## Eu2AtBr3 (P63mc)
HSE06 results
theoretical energy gap: 3.09 eV

## CaAu2Ge (Cmcm)
r2SCAN results
average Bader charge of Ca: 1.44 e
average Bader charge of Au: -0.74 e
average Bader charge of Ge: 0.05 e